Calculated properties

With LDA on r2SCAN+rVV10 geometries, we obtain for a polar o-phase (Pca21) Hf<sub>0.5</sub>Zr<sub>0.5</sub>O<sub>2</sub> (110) film with 8 layers of metal ions and vacuum on both sides (polar axis along c, alternating Hf and Zr planes, 1 HCl adsorbed per 37 Å² surface cell on each side) (remark: not checked against measurements) a surface energy (mean of both faces, relative to the crystal and free HCl at 0 K) of 0.61 J/m², an energy relative to the bulk monoclinic (P21/c) phase and free HCl at 0 K of 220.1 meV per cation, an energy of the crystal that it was cut from relative to the bulk monoclinic (P21/c) phase of 43.9 meV per cation and an energy change from the bare film (per HCl taken up, negative if favorable) of -2.689 eV.
With LDA on r2SCAN+rVV10 geometries, we obtain for a free-standing (100) film of 3 cation layers cut from polar orthorhombic (Pca21) HfO2 (polar axis c, bare) (remark: not checked against measurements; it may have no barrier to the lower form; only metastable) a surface energy (mean of both faces) of 2.57 J/m², an energy relative to the bulk monoclinic (P21/c) phase of 1398.2 meV per cation and a magnitude of the difference between its faces' vacuum levels of 0.00 eV.
Calculations on a slab model of the monoclinic ZrO<sub>2</sub> (-111) surface (P21/c, free-standing, 5 cation layers) (NH substituted for O on both faces, 2 per face per 44 Å² cell) with one-shot HSE06 on r2SCAN+rVV10 orbitals and geometries (remark: not checked against measurements) yield a surface energy (mean of both faces, relative to the crystal and free NH3 and H2O at 0 K) of 1.73 J/m², an energy relative to the bulk monoclinic (P21/c) phase and free NH3 and H2O at 0 K of 478.4 meV per cation and an energy change from the bare film (per O replaced by NH, taking up NH3 and giving off H2O, negative if favorable) of 0.947 eV.